First-principles data

Within PET-MAD, the (010) surface of Ni₃Ga₂Al intermetallic [Cmmm] is found to have an adsorption energy of intact CO₂ from a machine-learned potential, with geometries optimized by the same potential of -0.18 eV.